PBEsol+DMFT predicts that VPd6In [P4/mmm] has a largest lasting moment of a d shell in the paramagnet of 1.156 μB, a largest instantaneous moment of a d shell of 2.197 μB and a mass enhancement of the quasiparticles of 1.946.